When WS2 (dopant: Nb, doping density: 10^20.61/cm³, growth: 1100 °C at anion share 0.85) is calculated with HSE06 defect energies with mass action, the log10 of the p-type carrier density in 1/cm³ is 20.61 and the dopant chemical potential relative to saturation is -0.0561 eV. When GaSb, doped with 10^19.15 cm⁻³ Cd, grown at 700 °C with anion share 0.8 is calculated with VASP (PBEsol with hybrid band edges), the log10 of the p-type carrier density in 1/cm³ is 19.15, the acceptor binding energy is 0.0118 eV and the dopant chemical potential relative to saturation is -0.363 eV. When beryllium-doped BAs with a dopant concentration of 10^19.2 cm⁻³, annealed at 575 °C after growth at 725 °C, an anion share of 1 and a hydrogen partial pressure of 10^−3.5 bar is calculated with VASP (PBEsol with hybrid band edges), the log10 of the p-type carrier density in 1/cm³ is 19.20 and the dopant chemical potential relative to saturation is 0.195 eV. We ran HSE06 defect energies in mass action on aluminum-doped 4H-SiC with a doping concentration of 10^19.1 cm⁻³, annealed at 1200 °C after growth at 2100 °C, an anion share of 1 and a hydrogen pressure of 10^−1 bar (remark: hydrogen from H2 or its compound with the anion, whichever gives it the lower chemical potential) and found that its log10 of the p-type carrier density in 1/cm³ is 17.91 and its dopant chemical potential relative to saturation is -0.950 eV. When Zn-doped (10^15 cm⁻³) InSe alloyed with 20% GaSe and grown at 325 °C with an anion share of 0.6 is calculated with VASP (PBEsol with hybrid band edges), the log10 of the p-type carrier density in 1/cm³ is 1.265, the common logarithm of the solubility per cubic centimeter is 16.04 and the dopant chemical potential relative to saturation is -0.209 eV. We ran HSE with exchange set by host (25% Si, 33% Ge) on Ge, doped with 10^19.8 cm⁻³ Ga, grown at 900 °C and found that its log10 of the p-type carrier density in 1/cm³ is 19.80 and its acceptor binding energy is 0.00983 eV. We ran VASP (PBEsol with hybrid band edges) on SnSe (dopant: Tl, doping density: 10^18.8/cm³, growth: 400 °C at anion share 1) and found that its log10 of the p-type carrier density in 1/cm³ is 18.88, its acceptor binding energy is 0.00128 eV, its log10 of the number of compensating elementary charges per cm³ is 12.86 and its dopant chemical potential relative to saturation is -0.434 eV. We ran HSE06 defect energies in mass-action equilibrium on Mg-doped CuScO2 (10^19.8 cm⁻³) grown at 1080 °C with an anion share of 0.6 and a Cu share of 1 and found that its log10 of the p-type carrier density in 1/cm³ is 19.02, its log10 of the number of compensating elementary charges per cm³ is 17.23, its common logarithm of the solubility per cubic centimeter is 20.15 and its dopant chemical potential relative to saturation is -0.161 eV. We ran our DFT code (r2SCAN) on Zn-doped (10^17.3 cm⁻³) InAs alloyed with 47% GaAs and grown at 500 °C with an anion share of 0.2 and found that its log10 of the p-type carrier density in 1/cm³ is 17.27, its common logarithm of the solubility per cubic centimeter is 19.55 and its dopant chemical potential relative to saturation is -0.535 eV. When BAs, doped with 10^17.45 cm⁻³ Si, grown at 700 °C with anion share 0 and 10^−1 bar of hydrogen, annealed at 600 °C is calculated with VASP (PBEsol with hybrid band edges), the log10 of the p-type carrier density in 1/cm³ is 17.36, the acceptor binding energy is 0.0461 eV, the log10 of the number of compensating elementary charges per cm³ is 12.78 and the dopant chemical potential relative to saturation is -0.327 eV. We ran VASP (PBEsol) on SnS (dopant: Na, doping density: 10^18.5/cm³, growth: 280 °C at anion share 1) and found that its log10 of the p-type carrier density in 1/cm³ is 18.91, its acceptor binding energy is 0.00140 eV and its dopant chemical potential relative to saturation is -0.332 eV. When GaP (dopant: Be, doping density: 10^18.5/cm³, growth: 1000 °C at anion share 0.6) is calculated with VASP (PBEsol with hybrid band edges), the log10 of the p-type carrier density in 1/cm³ is 18.40, the acceptor binding energy is 0.0392 eV and the dopant chemical potential relative to saturation is -0.457 eV.